DFT results

Crystal	Symmetry	Case	Method	Remark	Result
lead(II) zirconate	Pbam	Ta_Pb center, 4h lattice site, first shell of 8 O atoms, mean neighbour separation 2.73 Å	HSE06	this charge state isn't settled	shortest Ta–O separation, defect charge -2 2.06 Å; Δr(Ta) from the lattice site, q = -2 1.29 Å
GeSe glass	-	reaction Ge-Ge + H2O → Ge-OH + H-Ge of one molecule with one Ge-Ge bond, bond with min. E_TS among those tested	r2SCAN on r2SCAN+rVV10 geometries	barely checked against measurements; a learned potential made the glass; probably about 0.2 eV too low, to judge by coupled cluster on molecules	activation energy E_a from the lowest-energy pre-reaction state at the bond 0.49 eV
amorphous phase of In-Ga-Zn-O with 3:1:1 cation stoichiometry	-	Zn atom (bonded to 4 O; 3.02 Å from the defect) at interstitial H (charge -1; as H on metal; nearest metals Zn at 1.6 Å, In at 1.9 Å, In at 2.3 Å, Zn at 3.0 Å and Zn at 3.5 Å)	LAK on r2SCAN geometries	such values missed their lab check; a learned potential made the glass; usually not the lowest form at this charge	electric quadrupole interaction constant C_Q(⁶⁷Zn) -13.3 MHz
melt-quenched amorphous InGaZnO4 (quench rate 3 K/ps)	-	O atom (neighbours Ga at 1.83 Å (which has 4 O), Zn at 1.98 Å (5 O), Zn at 2.02 Å (4 O), In at 2.24 Å (6 O); 2.24 Å from the defect) at an O vacancy (charge +2; the missing O was bonded to 2 Ga and 2 Zn; nearest metals Ga at 2.1 Å, Zn at 2.2 Å, Zn at 2.3 Å, Ga at 2.4 Å and In at 3.4 Å)	HSE06 on r2SCAN geometries	such values missed their lab check; a learned potential made the glass	¹⁷O QCC (C_Q) -3.00 MHz; electric field gradient asymmetry parameter 0.80